HSE06 predicts that BaBe2ZnB2O6F2 in P-3 (pressurized to 2 GPa) has a calculated Eg of 7.3 eV.